Computed values

[WC] ZrVB₄ (P6/mmm, No. 191), Y_Zr, 1 in 4: density of states within about 0.4 eV of the Fermi level = 0.294 states/eV per atom
[HSE06] Na₃Tl₂Br₅ (C2/m, No. 12), (100) facet, 12.6 Å film: electron affinity = 2.53 eV
[MS-PBEl] KAlS₂ (C2/c, No. 15), (001) facet, 7.6 Å film: ionization energy = 5.57 eV
[r²SCAN] MgZn2Se3 (I-4m2): hole mass (harmonic mean over directions) = 0.371 m_e